Calculated properties

According to DFT (r2SCAN), the nitrogen-vacancy pair (N$_{O}$–Va$_{O}$) in baddeleyite-type HfO$_{2}$ (charge +1, on the O site with 3 Hf at 2.04 to 2.14 Å and the O site with 4 Hf at 2.14 to 2.25 Å, atom: Hf with 5 O at 2.05 to 2.25 Å and 1 N at 2.07 Å, 2.1 Å from the defect) has a ground-state partial charge on hafnium from Bader analysis of 2.55 e and a Δq$_{Bader}$(Hf) relative to the pristine bulk of -0.10 e.

According to DFT (r2SCAN), F on O's site next to F on O's site in HfZrO4 [Pc] (polar orthorhombic phase, Hf and Zr in alternate (001) planes, charge -2, on the O site with 2 Zr at 2.04 to 2.16 Å and 1 Hf at 2.13 Å and the O site with 2 Zr at 2.03 to 2.16 Å and 1 Hf at 2.13 Å) has a net atomic charge from Bader analysis for one Hf atom 3.8 Å from the center of the defect of 2.40 e, a net atomic charge from Bader analysis for one O atom 4.0 Å from the center of the defect of -1.35 e, a net atomic charge from Bader analysis for one Hf atom 4.4 Å from the center of the defect of 2.36 e, a net atomic charge from Bader analysis for one O atom 4.4 Å from the center of the defect of -1.34 e and a net atomic charge from Bader analysis for one Zr atom 4.9 Å from the center of the defect of 2.66 e.

According to r²SCAN on r²SCAN+rVV10 geometries, a Hf atom (bonded to 4 Cl, and to 2 Si of the surface) of intact adsorbed HfCl4 on bare Si(100), with buckled dimers (p(2×2)) (coverage 0.85 per nm²) (remark: at best metastable, as a reacted form is lower) has a Bader effective charge of hafnium in the ground state of 2.22 e.

According to DFT (r2SCAN), a Hf atom (bonded to 6 O at 2.00 to 2.31 Å and 1 F at 2.08 Å; bonded to the added F; 3.2 Å into the amorphous HfO2 from the electrode's outer plane) at interstitial F (2.5 Å into the amorphous HfO2 from the electrode's outer plane) in a stack of amorphous HfO$_{2}$ capacitor with TiN(001) electrodes and 5.2 excess O atoms per nm² (remark: one small model of the interface; the stack has a lower, rebuilt form; includes a wider rearrangement of the stack; atoms move off their sites) has a Bader atomic charge Q$_{B}$(Hf) in the electronic ground state of 2.72 e and an electron gain Δn at the core-hole site (bands within ~1 eV of E$_{F}$) of 0.10.

According to r²SCAN on r²SCAN+rVV10 geometries, a Hf atom (in HfI3; bonded to 3 I, and to O of the surface) of reacted HfI4 (split into HfI3 (on O) and I (on Si)) on amorphous SiO$_{2}$ surface with Si-CH$_{3}$ species at an areal density of 4.1 nm⁻² (areal coverage of 0.69 per square nanometer) (remark: one small patch, and a learned potential made the glass; other products may be lower) has a Bader effective charge of hafnium in the ground state of 2.13 e, a Bader atomic charge q(Hf) in the core-hole final state, hole charge counted of 1.97 e and a gain in QTAIM electron population of the adsorbate due to the core hole (exaggerates the charge transfer) of 0.24.

According to DFT (r2SCAN), HfN [Fm-3m] has a Bader charge of Hf (on the site beside 6 N) of 1.97 e and a Bader charge of N (on the site beside 6 Hf) of -1.97 e.

According to r²SCAN on r²SCAN+rVV10 geometries, a Hf atom (in Cl3Hf; bonded to 3 Cl, and to 3 O of the surface) of the adsorbed product of the step O-H* + HfCl4 → O-HfCl3* + HCl on hydroxylated (0001) surface of α-Al$_{2}$O$_{3}$ with a bridging OH density of 15.3 nm⁻² (areal coverage of 0.73 per square nanometer) (remark: the product may have lower forms) has a Bader effective charge of hafnium in the ground state of 2.53 e, a Bader atomic charge q(Hf) in the core-hole final state, hole charge counted of 2.59 e and a gain in QTAIM electron population of the adsorbate due to the core hole (exaggerates the charge transfer) of 0.39.